When Mg at the Σ5 (210)[001] symmetric tilt grain boundary in fcc Rh (solute concentration per unit boundary area: 1.24 nm⁻²) is calculated with RPBE (remark: the same calculation in r2SCAN missed its lab check), the minimum segregation energy over all sites, relative to the most stable bulk Rh site (negative if bound) is -0.47 eV.